tetragonal BaSrMn<sub>2</sub>O<sub>5</sub> (No. 123), point defect Ti<sub>Mn</sub>, sublattice concentration 1/8 | r²SCAN (remark: not the ground state) | ΔE<sub>sub</sub> -4.02 eV
monoclinic potassium germyl (KGeH<sub>3</sub>) (No. 6), point defect Sn<sub>Ge</sub>, sublattice concentration 1/6 | r2SCAN+D3(BJ) (remark: doubtful: it includes the strain energy of another functional's geometry) | ΔE<sub>sub</sub> 0.39 eV
monoclinic Cs<sub>2</sub>PdBi<sub>2</sub> (No. 15), point defect Ba<sub>Cs</sub> (18-fold site), sublattice concentration 1/12 | SCAN+rVV10 (remark: doubtful: it includes the strain energy of another functional's geometry) | ΔE<sub>sub</sub> -0.41 eV
Ca2LaIn9 (P4/mmm), Mg substituting for Ca, 1 in 4 | HSE06 | ΔE<sub>sub</sub> 1.31 eV